Computed values

## Ni3Mg5O8 (R-3m)
HSE06 results
computed electronic band gap: 5.24 eV

## Sr2Ni4GeP3 (P-4m2)
r²SCAN results
Ge quadrupolar coupling constant CQ (absolute value): 71.4 MHz
highest NQR transition frequency for Ge: 11.9 MHz

## SrCd(OH)2Cl2 (P3m1)
r2SCAN + SOC results
SOC-corrected r2SCAN band gap: 3.83 eV

## Ga5Zn2Ag2 (P-1)
r²SCAN results
distance between the nearest zinc and gallium atoms: 2.51 Å
Ga–Ga nearest-neighbor distance: 2.56 Å
distance between the nearest silver and gallium atoms: 2.61 Å

## Y2NiSn3 (Cm)
r²SCAN results
bare conduction-electron plasma energy Ep: 2.81 eV
smallest principal value of unscreened ħω_p: 2.64 eV
lowest bulk plasmon energy: 14.26 eV
total solar absorptance of an opaque surface: 43 %
visible light transmittance of a 10 nm film: 23 %
hyperbolic spectral bandwidth Δ(ħω): 0.00 eV

## OsCaO4 (Cmcm)
r²SCAN results
volume: 13.0 Å³/atom

## TaNiAl (Imma)
r²SCAN results
ε2 at 3 eV excluding the intraband (Drude) term: 14
ε2 at 5 eV excluding the intraband (Drude) term: 8.2

## VNiSe4 (Cm)
r2SCAN+rVV10 results
volume: 19.8 Å³/atom

## ordered CaMg0.5Zn1.5Al2 (P-4m2)
r²SCAN results
distance between the nearest zinc and aluminum atoms: 2.51 Å
distance between the nearest magnesium and aluminum atoms: 2.73 Å
distance between the nearest calcium and zinc atoms: 3.16 Å

## IrSr2O5 (Pnma)
r²SCAN results
electron effective mass along [010]: 1.8 mₑ
a-axis electron effective mass: 3.3 mₑ

## Zn3Ba2 (R-3m)
r²SCAN results
ρλ product along the least favorable axis: 33.0 ×10⁻¹⁶ Ω m²

## Sr3CaCu (P21/m)
r²SCAN results
volume: 43.5 Å³/atom